DFT results

crystal & symmetry & functional & remark & result \\
\hline
triclinic TbSbO₄ & P1̄ & HSE06 & 4f levels left out & theoretical energy band gap 4.4 eV \\
orthorhombic BaZnCl₄ & Pnna & r2SCANh, of the electrons alone, at long wavelengths & - & double refraction 0.045; refr. index 1.667 \\